Simulation summary

P21/c HfO2 with 18.8% of the cations replaced by Y, charge-balanced by O vacancies at 4.69% site concentration, fully relaxed, single Hf26Y6O61 SQS / HSE06 / direction-averaged clamped-strain static permittivity: 16.4 / minimum principal value of the static relative permittivity tensor at fixed strain: 14.7 / intermediate principal clamped static permittivity ε^S: 16.8 / highest principal component of the static clamped-strain permittivity: 17.7
Al–Ge co-doped polar o-phase ZrO2 (Pca2_1) with Al on 12.5% and Ge on 6.25% of cation sites, compensated by vacancies on 3.12% of O sites, fully relaxed, single Zr26Al4Ge2O62 SQS / r2SCAN+rVV10 (remark: the polar phase is strongly distorted) / direction-averaged clamped-strain static permittivity: 25.7 / static dielectric constant along the long a axis at fixed strain: 19.2 / ε22^S (static): 27.7 / εcc(0) at fixed strain, c being the polar axis: 30.1
rutile-type TiO2 with 2 substitutional Ga on the Ti sublattice and 1 vacancy on the O sublattice per 8-formula-unit cell, lowest-energy configuration found, (110) film epitaxially strained to IrO2, space group P1, ideal rutile axes with a ≤ b, single domain at 0 K and constant strain / r2SCAN+rVV10 with PBEsol's Born charges and ε∞ (remark: this method missed its lab check; for one orientation of the dopants; the cell is polar, so this may be a frozen ferroelectric's response; undoped rutile TiO2 comes out much too soft) / isotropic average of the static dielectric tensor: 80.0 / out-of-plane static dielectric constant: 77.4 / static κ along the a axis: 54.4 / total (electronic + ionic) dielectric constant along b: 74.4 / εc(0): 111
scandium and tungsten co-doped tetragonal-phase Hf0.5Zr0.5O2 (P42/nmc), at 6.25% and 3.12% of cation sites, respectively, fully relaxed, single Zr15Hf14Sc2WO64 SQS / PBEsol (remark: the same calculation in r2SCAN+rVV10 missed its lab check) / direction-averaged clamped-strain static permittivity: 56.2 / minimum principal value of the static relative permittivity tensor at fixed strain: 20.2 / intermediate principal clamped static permittivity ε^S: 69.1 / highest principal component of the static clamped-strain permittivity: 79.4
P21/c Hf0.5Zr0.5O2 with 6.25% of the cations replaced by Y, charge-balanced by O vacancies at 1.56% site concentration, epitaxially strained to the (001) plane of the polar phase at +1% biaxial strain, in its own lowest-energy orientation, single Hf15Zr15Y2O63 SQS / PBEsol (remark: not checked against measurements) / direction-averaged clamped-strain static permittivity: 19.6 / clamped out-of-plane static dielectric constant with the long axis normal to the film and the 2-fold axis in-plane: 16.6 / ε∞ (mean): 5.05 / minimum principal value of the static relative permittivity tensor at fixed strain: 16.4 / intermediate principal clamped static permittivity ε^S: 21.0 / highest principal component of the static clamped-strain permittivity: 21.5
monoclinic ZrO2, space group P21/c, εxx = εyy = +3% referred to the polar phase's (011) plane, this phase's own lowest-energy orientation / r2SCAN (remark: not checked against measurements) / direction-averaged clamped-strain static permittivity: 22.7 / static permittivity normal to the film (at fixed strain, with its long axis at about 45° to the film's normal, its twofold axis in the film's plane and the normal within its obtuse angle): 23.2 / ε∞ (mean): 5.07 / minimum principal value of the static relative permittivity tensor at fixed strain: 19.1 / intermediate principal clamped static permittivity ε^S: 24.2 / highest principal component of the static clamped-strain permittivity: 24.8
tetragonal (P42/nmc) Hf0.5Zr0.5O2 with Gd on 6.25% of the cation sites and compensating vacancies on 1.56% of the O sites, clamped to the polar phase's (111) plane at -1% biaxial strain, in its own lowest orientation, one quasi-random Hf15Zr15Gd2O63 cell / r2SCAN (remark: the same calculation in r2SCAN+rVV10 missed its lab check; the tetragonal cell is distorted, and is tetragonal only on average; functionals disagree widely) / direction-averaged clamped-strain static permittivity: 87.9 / static relative permittivity perpendicular to the film plane, strain held fixed, 4-fold axis inclined about 55° to the normal: 85.0 / minimum principal value of the static relative permittivity tensor at fixed strain: 22.7 / intermediate principal clamped static permittivity ε^S: 38.6 / highest principal component of the static clamped-strain permittivity: 202.4
monoclinic ZrO2 (P21/c) alloyed with La and Nb at 6.25% and 6.25% of the metal sites, respectively, fully relaxed, single Zr28La2Nb2O64 SQS / HSE06 / direction-averaged clamped-strain static permittivity: 21.5 / minimum principal value of the static relative permittivity tensor at fixed strain: 17.5 / intermediate principal clamped static permittivity ε^S: 22.3 / highest principal component of the static clamped-strain permittivity: 24.8
HfO2 with the monoclinic P21/c structure and 6.25% cationic substitution by Ce, epitaxially strained to the (111) plane of the polar phase at +2% biaxial strain, in its own lowest-energy orientation, single Hf30Ce2O64 SQS / r2SCAN (remark: not checked against measurements) / direction-averaged clamped-strain static permittivity: 19.8 / strain-clamped static relative permittivity normal to the film, long axis at about 55° and twofold axis at about 55° to the normal, which lies in the obtuse angle: 20.8 / ε∞ (mean): 4.83 / minimum principal value of the static relative permittivity tensor at fixed strain: 16.7 / intermediate principal clamped static permittivity ε^S: 21.0 / highest principal component of the static clamped-strain permittivity: 21.9
P42/nmc tetragonal Hf0.5Zr0.5O2, Ca on 6.25% of cation sites, compensating O vacancies on 3.12% of O sites, epitaxially strained to the (111) plane of the polar phase at 0% biaxial strain, in its own lowest-energy orientation, single Hf15Zr15Ca2O62 SQS / r2SCAN+rVV10 (remark: this method missed its lab check; the tetragonal cell is distorted, and is tetragonal only on average) / direction-averaged clamped-strain static permittivity: 37.9 / static relative permittivity perpendicular to the film plane, strain held fixed, 4-fold axis inclined about 55° to the normal: 31.4 / minimum principal value of the static relative permittivity tensor at fixed strain: 27.0 / intermediate principal clamped static permittivity ε^S: 32.8 / highest principal component of the static clamped-strain permittivity: 53.7
P21/c Hf0.75Zr0.25O2 with 3.12% of the cations replaced by Ba, charge-balanced by O vacancies at 1.56% site concentration, fully relaxed, single Hf23Zr8BaO63 SQS / PBEsol / direction-averaged clamped-strain static permittivity: 19.2 / minimum principal value of the static relative permittivity tensor at fixed strain: 15.9 / intermediate principal clamped static permittivity ε^S: 20.4 / highest principal component of the static clamped-strain permittivity: 21.4
tetragonal (P42/nmc) HfO2 with Zr on 50% of the cation sites, the dopants occupying adjacent cation planes in turn, normal to the b axis of the polar phase, no external stress, supercell composition Hf16Zr16O64 / LDA (remark: the same calculation in r2SCAN+rVV10 missed its lab check; functionals disagree widely) / direction-averaged clamped-strain static permittivity: 46.6 / minimum principal value of the static relative permittivity tensor at fixed strain: 19.1 / intermediate principal clamped static permittivity ε^S: 59.3 / highest principal component of the static clamped-strain permittivity: 61.2
orthorhombic Pca2_1 HfO2:Al (6.25% of cation sites) with compensating vacancies on 1.56% and additional uncompensated vacancies on 3.12% of the O sites, fully relaxed, single Hf30Al2O61 SQS / r2SCAN (remark: not checked against measurements) / direction-averaged clamped-strain static permittivity: 21.8 / ε∞ (mean): 4.96 / static dielectric constant along the long a axis at fixed strain: 19.3 / ε22^S (static): 23.6 / εcc(0) at fixed strain, c being the polar axis: 22.7
Y–Sc co-doped polar o-phase Hf0.5Zr0.5O2 (Pca2_1) with Y on 6.25% and Sc on 6.25% of cation sites, compensated by vacancies on 3.12% of O sites, fully relaxed, single Hf14Zr14Y2Sc2O62 SQS / r2SCAN (remark: the polar phase is strongly distorted) / direction-averaged clamped-strain static permittivity: 36.6 / static dielectric constant along the long a axis at fixed strain: 21.2 / ε22^S (static): 29.4 / εcc(0) at fixed strain, c being the polar axis: 59.1
anatase TiO2 with 3 Sc for Ti and 1 interstitial Sc in 16 formula units, lowest arrangement found, stress-free, space group P1, the ideal anatase cell's axes a ≤ b, single domain at 0 K and fixed strain / LDA (remark: the same calculation in r2SCAN+rVV10 missed its lab check; the cell is polar, so this may be a frozen ferroelectric's response) / isotropic average of the static dielectric tensor: 74.6 / static κ along the a axis: 116 / total (electronic + ionic) dielectric constant along b: 86.3 / εc(0): 21.0
P21/c HfO2 with 9.38% of the cations replaced by Co, charge-balanced by O vacancies at 4.69% site concentration, fully relaxed, single Hf29Co3O61 SQS / r2SCAN+rVV10 / direction-averaged clamped-strain static permittivity: 16.4 / minimum principal value of the static relative permittivity tensor at fixed strain: 14.4 / intermediate principal clamped static permittivity ε^S: 17.0 / highest principal component of the static clamped-strain permittivity: 17.7
a (110) superlattice of rock-salt SrO and BaO, 1 and 1 cation planes in turn, stress-free, space group P4mm, pseudocubic axes a ≤ b, single domain at 0 K and fixed strain / PBEsol (remark: not checked against measurements; functionals disagree on how polar it is; the cell is polar, so this may be a frozen ferroelectric's response) / isotropic average of the static dielectric tensor: 40.1 / out-of-plane εs: 48.0 / static κ along the a axis: 48.0 / total (electronic + ionic) dielectric constant along b: 48.0 / εc(0): 24.2
t-Hf0.5Zr0.5O2 (P42/nmc) with 3.12% N on the anion sites and 1.56% compensating O vacancies (per O site), fully relaxed, single Hf16Zr16O61N2 SQS / LDA (remark: the same calculation in r2SCAN+rVV10 missed its lab check) / direction-averaged clamped-strain static permittivity: 41.3 / minimum principal value of the static relative permittivity tensor at fixed strain: 20.9 / intermediate principal clamped static permittivity ε^S: 51.0 / highest principal component of the static clamped-strain permittivity: 52.0
polar orthorhombic (Pca21) HfO2 with Mg on 6.25% of the cation sites and compensating vacancies on 3.12% of the O sites, fully relaxed, single Hf30Mg2O62 SQS / LDA / direction-averaged clamped-strain static permittivity: 20.9 / static dielectric constant along the long a axis at fixed strain: 18.5 / ε22^S (static): 22.1 / εcc(0) at fixed strain, c being the polar axis: 22.2
perovskite BaTiO3 with 4 Ba replaced by Ca in a supercell of 8 formula units, one quasi-random cell, stress-free, space group Pmm2, pseudocubic axes a ≤ b ≤ c, single domain at 0 K and fixed strain / PBEsol (remark: the same calculation in r2SCAN+rVV10 missed its lab check; the perovskite cell's tilts and polarity may come from its cation order; the cell is polar, so this may be a frozen ferroelectric's response) / isotropic average of the static dielectric tensor: 96.4 / static κ along the a axis: 102 / total (electronic + ionic) dielectric constant along b: 162 / εc(0): 25.2
Hf0.5Zr0.5O2:La,F (P21/c monoclinic) with 3.12% cation-site La and 1.56% anion-site F, fully relaxed, single Zr16Hf15LaO63F SQS / LDA / direction-averaged clamped-strain static permittivity: 18.7 / minimum principal value of the static relative permittivity tensor at fixed strain: 15.3 / intermediate principal clamped static permittivity ε^S: 19.5 / highest principal component of the static clamped-strain permittivity: 21.2
Ce-alloyed polar Pca2₁ Hf0.5Zr0.5O2 with Ce on 12.5% of cation sites, (001) thin film under -2% biaxial strain, one quasirandom Hf14Zr14Ce4O64 supercell / r2SCAN+rVV10 (remark: not checked against measurements) / direction-averaged clamped-strain static permittivity: 24.0 / film k value (static, out-of-plane, fixed strain): 26.9 / ε∞ (mean): 5.17 / static dielectric constant along the long a axis at fixed strain: 20.7 / ε22^S (static): 24.4 / εcc(0) at fixed strain, c being the polar axis: 26.9
perovskite polymorph of LaAlO3, (001) film at +2% biaxial strain, space group Imma, pseudocubic axes a ≤ b, single domain at 0 K and fixed strain / PBEsol (remark: not checked against measurements) / isotropic average of the static dielectric tensor: 30.1 / out-of-plane static dielectric constant: 24.7 / static κ along the a axis: 32.8 / total (electronic + ionic) dielectric constant along b: 32.8 / εc(0): 24.7
Ce-alloyed polar Pca2₁ Hf0.5Zr0.5O2 with Ce on 6.25% of cation sites, fully relaxed, single Hf15Zr15Ce2O64 SQS / HSE06 / direction-averaged clamped-strain static permittivity: 23.9 / static dielectric constant along the long a axis at fixed strain: 20.5 / ε22^S (static): 25.6 / εcc(0) at fixed strain, c being the polar axis: 25.5